* antipolar orthorhombic (Pbca) HfO2 doped with 12.5 cat.% Gd, charge-compensated by oxygen vacancies on 3.12% of the O sites, epitaxially strained to the (001) plane of the polar phase at -2% biaxial strain, in its own lowest-energy orientation, single Hf28Gd4O62 SQS: HSE06 on r²SCAN+rVV10 geometries (remark: not checked against measurements; 4f levels left out) calculated E_g (counting any defect levels) 5.45 eV
* monoclinic (P21/c) Hf0.5Zr0.5O2 with Al on 3.12% of the cation sites, Gd on 3.12% of the cation sites and compensating vacancies on 1.56% of the O sites, stress-free, one quasi-random Hf15Zr15AlGdO63 cell: r²SCAN+rVV10 (remark: not checked against measurements; 4f levels left out) calculated E_g (counting any defect levels) 4.29 eV
* polar orthorhombic (Pca21) Hf0.25Zr0.75O2 with La on 6.25% of the cation sites and compensating vacancies on 1.56% of the O sites, stress-free, one quasi-random Zr23Hf7La2O63 cell, uniform polarization reversal with oxygen crossing the cation planes, through Pbcm: HSE06 on r²SCAN+rVV10 geometries calculated E_g (at the transition state) 4.99 eV
* HfO2:Lu (6.25 cat%) in the monoclinic P21/c phase with compensating V_O on 1.56% of sites, epitaxially strained to the (001) plane of the polar phase at +2% biaxial strain, in its own lowest-energy orientation, single Hf30Lu2O63 SQS: r2SCAN (remark: not checked against measurements) calculated E_g (counting any defect levels) 4.08 eV